Simulation summary

- barium silicofluoride in F4̄3m, no. 216, (551) facet: DFT-r2SCAN surface energy per unit area 0.32 J/m^2
- Ta₇Nb₈C₁₆Bi in P1̄, no. 2, (103̄) facet: DFT-r2SCAN surface energy per unit area 1.34 J/m^2
- La27Pt17Sn in P1, (010) surface: DFT-r2SCAN surface energy per unit area 0.81 J/m^2
- CaAl₂Si₆O₁₆ in P1, no. 1, (11̄0) facet: DFT-r2SCAN surface energy per unit area 1.43 J/m^2
- Ca6PbO8 in Fm-3m, (100) surface: DFT-r2SCAN surface energy per unit area 0.75 J/m^2
- CeB12 in Fm-3m, (311) surface: DFT-r2SCAN surface energy per unit area 2.83 J/m^2
- Hf₃Zr₉O₄ in R32, no. 155, (112̄6) facet: DFT-r2SCAN surface energy per unit area 1.84 J/m^2
- ScAl₂B₆ in P6/mmm, no. 191, (101̄1) facet: r2SCAN+rVV10 surface energy per unit area 2.06 J/m^2
- NiTeO3 in Pnma, (110) surface: DFT-r2SCAN surface energy per unit area 0.61 J/m^2
- HfZr₂Ge₂ in P4/mbm, no. 127, (211) facet: r2SCAN+rVV10 surface energy per unit area 2.06 J/m^2
- AgCuInAlTe₄ in I4̄, no. 82, (102) facet: r2SCAN+rVV10 surface energy per unit area 0.49 J/m^2
- scandium monotelluride in P6₃/mmc, no. 194, (202̄1) facet: DFT-r2SCAN surface energy per unit area 0.63 J/m^2
- Zr₃Rh₄Ga₈ in Fm3̄m, no. 225, (210) facet: DFT-r2SCAN surface energy per unit area 1.56 J/m^2
- Ba₅Sb₂O₂ in P4/mmm, no. 123, (110) facet: DFT-r2SCAN surface energy per unit area 0.54 J/m^2
- La3Pd5Si in Imma, (121) surface: DFT-r2SCAN surface energy per unit area 1.10 J/m^2
- CaBiO₃ in R3, no. 146, (0001) facet: DFT-r2SCAN (remark: may be polar) surface energy per unit area 0.85 J/m^2
- Sc₃TlN in Pm3̄m, no. 221, (310) facet: r2SCAN+rVV10 surface energy per unit area 1.94 J/m^2
- PbLaO in P4/nmm, no. 129, (201) facet: DFT-r2SCAN (remark: perhaps lowered by a distortion) surface energy per unit area 0.66 J/m^2
- SbS2 in C2/m, (001) surface: r2SCAN+rVV10 surface energy per unit area 0.21 J/m^2
- Hf₁₅MoO₃₂ in Cm, no. 8, (001) facet: DFT-r2SCAN (remark: may be polar) surface energy per unit area 1.26 J/m^2
- Sc₃SiTe₂ in C2/m, no. 12, (101̄) facet: r2SCAN+rVV10 surface energy per unit area 0.72 J/m^2
- BaGe2P2 in P42mc, (100) surface, another cut: r2SCAN+rVV10 surface energy per unit area 1.12 J/m^2
- Pd₅HgSb in P4/mmm, no. 123, (101) facet: DFT-r2SCAN surface energy per unit area 1.22 J/m^2
- La₂MgCo₂ in P4/mbm, no. 127, (100) facet: DFT-r2SCAN surface energy per unit area 0.93 J/m^2
- perovskite-type YRh₃B, (210) facet: DFT-r2SCAN surface energy per unit area 2.36 J/m^2
- K-phase YSiO2N in C2/c, (010) surface: DFT-r2SCAN surface energy per unit area 1.59 J/m^2
- Ba₁₅Cu₃₂GeO₃₂ in I4̄m2, no. 119, (001) facet: DFT-r2SCAN surface energy per unit area 0.78 J/m^2
- Cs2Zn3S4 in Ibam, (001) surface: DFT-r2SCAN surface energy per unit area 0.28 J/m^2
- BiOS in I4/mmm, no. 139, (101) facet: r2SCAN+rVV10 surface energy per unit area 0.61 J/m^2
- Nb3NiSi3 in C2/m, (001) surface, no spin: DFT-r2SCAN surface energy per unit area 2.00 J/m^2
- antiperovskite La₃AlN in Pm3̄m, no. 221, (110) facet: DFT-r2SCAN surface energy per unit area 0.98 J/m^2
- MgRuO4 in P2/c, (110) surface: DFT-r2SCAN surface energy per unit area 0.77 J/m^2